DFT results

AFQMC on cohesion (against r2SCAN) gives Cu2GaAlSe4 (I-4) an AFQMC correction to the cohesive energy of 0.05 eV/atom.

AFQMC on cohesion (against r2SCAN+rVV10) gives chalcopyrite magnesium germanium phosphide an AFQMC correction to the cohesive energy of -0.07 eV/atom.

AFQMC on cohesion (against r2SCAN) gives SrSi6N8 (Imm2) an AFQMC correction to the cohesive energy of 0.06 eV/atom.

AFQMC on cohesion (against r2SCAN) predicts that CaSn(BO3)2 (R-3) has an AFQMC correction to the cohesive energy of -0.06 eV/atom.